Computed values

Formula; Symmetry; Case; lab value; Functional; Remark; Result
BaTiNiP2; I-4m2, #119; neutral antisite Ni on the Ti sublattice, 25-atom cell; -; PBEsol+SOC; doubtful; "net μ_spin per cell 0.419 μB; largest local magnetic moment (spin contribution) 0.080 μB; largest absolute orbital contribution to an atom's magnetic moment 0.014 μB"
ordered AlAs0.8Sb0.2; Cm, #8; As-site Te (site 2 of 4), 1 in 20; -; DFT (r2SCAN); -; "computed widest band gap in the vicinity of the Fermi level 1.388 eV; computed occupied-unoccupied gap 0.000 eV"
ZrMnGa5; P4/mmm, #123; neutral Mn-site vacancy, 28-atom cell; -; DFT (r2SCAN); -; "average outward breathing displacement of the defect's nearest neighbours -0.133 Å; maximum change in position of a host atom 0.138 Å"
Rh3CuZn2(010); Cmmm, #65; 6.3 Å film; -; DFT (r2SCAN); -; γ_surf 1.88 J/m²
Cs3SO4F; P-43m, #215; neutral native O interstitial, 36-atom cell; -; r2SCAN+rVV10; -; net μ_spin per cell 2 μB
Mg3Y3CuZnGa; P3, #143; neutral antisite Ga on the Y sublattice, 27-atom cell, from the pure elements; -; DFT (LDA); doubtful: it includes the strain energy of another functional's geometry; formation enthalpy 1.70 eV
SrGaP; Pnma; Cl substituting for P, 1 in 8; -; MACE-MPA-0 (machine-learned potential); -; substitution energy -1.02 eV
ScTiNi2; P4/mmm, #123; -; -; hybrid DFT (HSE06); -; computed band gap 0.00 eV
corundum-type In2S3; -; S-site I, 1 in 18; undoped In2S3 (β, I41/amd): band gap = 2.0 eV (direct); hybrid DFT (HSE06); -; "computed widest band gap in the vicinity of the Fermi level 1.061 eV; computed occupied-unoccupied gap 0.000 eV"
BaCuPS4; I-4, #82; -; -; SCAN+rVV10; doubtful: it includes the strain energy of another functional's geometry; formation energy -1.00 eV atom⁻¹
Cd2SSe; Pmm2; Bi substituting for S (site 2 of 2), 1 in 6; -; DFT (r2SCAN); -; "a-axis lattice constant 4.279 Å; length of lattice vector b 12.74 Å; length of lattice vector c 6.181 Å; average bond length at the dopant site (4 nearest neighbors) 2.832 Å; volumetric strain based on volume per atom 3.530 %"
Ru2IrSi3(110); P4/mmm, #123; 6.3 Å film; -; DFT (r2SCAN); -; computed band gap 0.00 eV